Calculated properties

| formula | case | theory | remark | log10 of the net rate per site in s⁻¹, ignoring competing reactions (150 °C) | log10 of the net rate per site in s⁻¹, ignoring competing reactions (250 °C) | log10 of the net rate per site in s⁻¹, ignoring competing reactions (350 °C) | log10 of the net rate per site in s⁻¹, ignoring competing reactions (450 °C) |
|---|---|---|---|---|---|---|---|
| amorphous SiO$_{2}$ surface with an OH density of 4.1 nm⁻² | reaction OH* + toluidine → C7H8N* + H2O (toluidine = p-toluidine), 1.45 nm² surface unit cell, gas-phase pressure of 10 Pa | transition-state theory on optB88-vdW//r2SCAN+rVV10 | r2SCAN+rVV10 missed its lab check on sticking probabilities; one patch of a glass that a learned potential made; the slab has a lower form | -7.9 | -6.0 | -5.4 | -4.9 |